Simulation summary

r2SCAN+D3(BJ) run on InRh2Y2(010) (Immm), 11.6 Å thick finished: near-Fermi-level density of states (DOS, window half-width ≈ 0.2 eV) = 0.629 states/eV per atom
HSE06 run on Cu4Mg2Ca, (100) thin film, thickness t ≈ 13 Å (ordered-cell indices), Ag substitution at the outermost Cu sites finished: near-Fermi-level density of states (DOS, window half-width ≈ 0.2 eV) = 0.344 states/eV per atom
r2SCAN run on AlIn4P2As3 (Cm), Hg replacing In (site 2 of 4), sublattice concentration 1/12 (remark: doubtful: the moment doesn't fit the electron count, so bands are partly filled on this k-mesh) finished: net spin magnetic moment per cell = 0.545 μB, largest atomic spin magnetic moment = 0.051 μB
r2SCAN run on Te(010) (P212121), 12.7 Å thick finished: valence band maximum below the vacuum level = 4.86 eV; vs experiment: Te (P3121): ionisation energy = 4.9 eV (photoemission threshold)
HSE06 run on SrAg2GaSi, (100) film, about 9 Å thick (on the ordered crystal's own axes) finished: theoretical electronic band gap = 0.00 eV
rMS-RPBEl run on Pd2BaGe(11-20) (R-3m), 4.4 Å thick (remark: doubtful: it includes the strain energy of another functional's geometry) finished: surface energy σ = 0.72 J m⁻²
r2SCAN+SOC run on ZnCaBaSe3 (Cmcm), Sr replacing Ba, sublattice concentration 1/6 finished: theoretical largest eigenvalue gap in the neighborhood of the Fermi level = 2.211 eV, theoretical E_gap (HOMO-LUMO) = 2.211 eV
PBEsol run on Li3AgBi4Zr2O8Se4 (C222) finished: formation energy from the elements = -1.65 eV/atom
r2SCAN+D3(BJ) run on Ta2Ge(101) (I4/mcm), 8.0 Å thick finished: surface energy σ = 2.63 J m⁻²
LDA run on W2MoO8 (Amm2), N replacing O (site 2 of 6), 12.5% N-doped finished: near-Fermi-level density of states (DOS, window half-width ≈ 0.4 eV) = 0.127 states/eV per atom
PBEsol run on Cd3HgSe2Te2 (Pm), P substituting for Se (next to 3 Cd and 1 Hg), 1 in 8 finished: substitutional energy = 1.59 eV
HISS+SOC run on GaCuPt2(100) (I4/mmm), 4.0 Å thick (remark: doubtful) finished: near-Fermi-level density of states (DOS, window half-width ≈ 0.2 eV) = 0.328 states/eV per atom